Calculated properties

Calculations on a (11-20) slab of Ni-Zn-Sn compound NiZnSn2 (space group No. 164) (4.2 Å thin film) with LDA yield a density of states within about 0.2 eV of the Fermi level of 0.629 states/eV per atom. With GGA-PBEsol, we obtain for the (0001) In surface (space group No. 194) (19.4 Å thin film) a density of states within about 0.2 eV of the Fermi level of 0.534 states/eV per atom. With BLYP, we obtain for a (100) slab of MnCoSi (manganese cobalt silicide) (space group No. 62) (5.6 Å thin film) a density of states within about 0.2 eV of the Fermi level of 0.663 states/eV per atom, a spin polarisation near the Fermi level of -28.30 % and a largest spin moment on one atom of 3.436 μB. Calculations on a (110) film of FePt (about 8 Å thick, with Co for the outermost Fe) with vdW-DF-cx yield a density of states within about 0.2 eV of the Fermi level of 1.163 states/eV per atom, a spin polarisation near the Fermi level of -51.36 % and a largest spin moment on one atom of 2.983 μB. With r²SCAN, we obtain for a (010) slab of Cu-Al compound CuAl3 (space group No. 12) (8.3 Å thin film) (remark: doubtful) a density of states within about 0.2 eV of the Fermi level of 0.328 states/eV per atom. Calculations on the (11-20) 211 MAX phase Zr2AlC surface (8.2 Å thin film) with GGA-PBE yield a density of states within about 0.2 eV of the Fermi level of 0.715 states/eV per atom. With GGA-PBE, we obtain for the (010) PbSiGe2 surface (space group No. 31) (8.5 Å thin film) a density of states within about 0.2 eV of the Fermi level of 0.291 states/eV per atom. With GGA-PBE, we obtain for a (010) film of TaMo (about 14 Å thick ({110} on the underlying cubic axes), with W for the outermost Ta) a density of states within about 0.2 eV of the Fermi level of 0.660 states/eV per atom. Calculations on a (110) slab of Ta-Nb-Ru compound TaNbRu2 (space group No. 123) (8.7 Å thin film) with optB86b-vdW yield a density of states within about 0.2 eV of the Fermi level of 0.970 states/eV per atom. Calculations on the (11-20) surface of SnCdTe2 (space group R-3m) (8.6 Å film) with LDA yield a density of states within about 0.2 eV of the Fermi level of 0.135 states/eV per atom. Calculations on a (110) slab of Co-Cu compound CoCu3 (space group No. 225) (6.1 Å thin film) with GGA-PBE yield a density of states within about 0.2 eV of the Fermi level of 0.965 states/eV per atom, a spin polarisation near the Fermi level of -71.92 % and a largest spin moment on one atom of 1.655 μB. Calculations on a (11-20) slab of Ni-Al compound NiAl3 (space group No. 166) (7.1 Å thin film) with GGA-PBEsol yield a density of states within about 0.2 eV of the Fermi level of 0.486 states/eV per atom.